DFT results

## InBi (space group P4/nmm, tetragonal), (100) face, film thickness 14.7 Å
PBEsol results
work function φ: 4.13 eV

## tsumgallite (HGaO2), (010) face, film thickness 6.0 Å
PBE results
IP: 7.37 eV